DFT results

compound, symmetry, case, observed, functional, remark, result
AgInTe2, Pna21, H interstitial, -, r²SCAN+rVV10, in a cell of 16 atoms, V(host + one H atom) − V(host) -1.1 Å3
GdAg8CuHg14Ga8S32, P1, -, -, DFT (r2SCAN), -, modulus of elasticity in shear 16 GPa; E-modulus 45 GPa
Ca9As2S6, P-31m, -, -, DFT (r2SCAN), -, density ρ 2.66 g/cc; energy above the lowest-energy combination of other phases 69 meV per atom; E_coh per atom 4.56 eV/atom
Sc5In7Sn8 (121) surface, P4/m, -, -, DFT (r2SCAN), -, E_surf 0.48 J m-2
Sc2Zr17Cu6Ga3Si25S4, Amm2, -, -, DFT-LDA, -, heat of formation -0.87 eV/atom
Sc5PS4, Immm, -, -, DFT (r2SCAN), -, modulus of elasticity in shear 62 GPa; E-modulus 156 GPa
Sr7Ru12O36(O2)2, C2/m, -, -, DFT (r2SCAN), -, maximum magnetic moment on an individual atom 1.41 μ_B; magnetic polarization J 0.00 T; energetic preference for ferromagnetism over the lowest-lying alternative ordering -200 meV per magnetic atom
Dy2O3, P3m1, -, Dy2O3 (Ia-3): formation enthalpy = -445.2 kcal/mol (298 K), DFT (r2SCAN), -, heat of formation -3.83 eV/atom
Heusler Ni2TaAl (110) surface, -, without spin polarization, -, DFT (r2SCAN), -, E_surf 2.20 J m-2
Cu2CdSiS4 (001) surface, I-42m, -, -, r²SCAN+rVV10, -, E_surf 0.54 J m-2
Cs2TiGeO5, R3, -, -, DFT (r2SCAN), -, incompressibility 29 GPa
PaMnSi, Pnma, -, -, DFT (r2SCAN), -, volume per atom 18.1 Å^3/atom
Li8ThTe6, R-3, -, -, r²SCAN+rVV10, -, modulus of elasticity in shear 17 GPa; E-modulus 43 GPa
Bi2OF4, C2/c, -, -, G0W0 with spin-orbit coupling, -, computed Eg 5.74 eV
Li5TaO5 (001) surface, C2/m, -, -, DFT (r2SCAN), -, E_surf 0.77 J m-2
PbLaRhTiO6, R3, -, -, DFT (r2SCAN), with spin-orbit coupling, energy above the lowest-energy combination of other phases 42 meV per atom
Bi3PdGe2O11, Pnnn, "neutral O vacancy, O-rich", -, DFT (r2SCAN), -, formation energy 0.12 eV
Na3NiAu2Bi3, P-62m, -, -, DFT (r2SCAN), -, modulus of elasticity in shear 22 GPa; E-modulus 57 GPa
PbSiC2, P-4m2, -, -, DFT (r2SCAN), -, heat of formation 0.73 eV/atom
Sr7Sn23Sb2O32, P1, -, -, hybrid DFT (HSE06), -, heat of formation -1.56 eV/atom
Sc4AlN2Cl, P63/mmc, -, -, DFT (r2SCAN), -, incompressibility 105 GPa
Cu2BeGeS4, I-42m, -, -, DFT (r2SCAN), -, heat of formation -0.59 eV/atom
Sc6CO6, R-3m, -, -, DFT (r2SCAN), -, volume per atom 11.4 Å^3/atom
CsHf2PTe2, P-3m1, compare: mixture, -, BEEF-vdW, -, BEEF-vdW formation energy -0.991 eV/atom; standard deviation σ_BEEF of the formation energy E_f 0.118 eV/atom; uncertainty in the energy above the competing-phase mixture 35 meV per atom; ensemble fraction with E < E(competing-phase mixture) 1 %